Calculated properties

Calculations on the band of the Mo-Cl stretch of Cl bonded to Mo (one mode per cell) at the reacting site before the step O-MoCl3(OH)* + H2O → O-MoCl2(OH)2* + HCl (earlier: MoCl5 binds at O-H and loses Cl as HCl, then H2O replaces the grafted group's Cl with OH, releasing HCl) on α-cristobalite SiO2(101) with a single-silanol density of 4.9 nm⁻² (cell area 1.6 nm²) with GGA-PBEsol (remark: such values missed their lab check in r2SCAN+rVV10; less sure, as it couples to atoms that were held) yield a harmonic wavenumber of 415 cm-1.